Computed values

ωB97M-V with measured sublimation enthalpies and rev-vdW-DF2's formation energy of the solid run on reaction Ti(CH3CH(CH3)O)4(g) + 2 SiH4(g) → TiSi2(s) + 4 CH3C(CH3)O(g) + 6 H2(g) (remark: this method missed its lab check) finished: reaction enthalpy at 298 K = 4.02 eV
DFT-HSE06 run on O-vacancy defect with SH added, near the a-Al2O3/a-InGaZnO4 heterointerface, 0.2 Å into the a-InGaZnO4 from interface 1 (remark: one site in one model; the glass itself may hold the carrier; the passivant doesn't stay bonded at the defect; this method missed its lab check) finished: transition level above valence band of amorphous InGaZnO4 (+4/+3) = 0.75 eV, transition level above valence band of amorphous InGaZnO4 (+3/+1) = 1.98 eV